Formula & System & Functional & Remark & Energy of mixing from InCr3O4Cl4 and InFe3O4Cl4 as such sheets [meV/atom] \\
\hline
Fe$_{2}$CrInO$_{4}$Cl$_{4}$ & atomically thin sheet & RPBE & not the ground state; doubtful: it includes the strain energy of another functional's geometry & -3.081 \\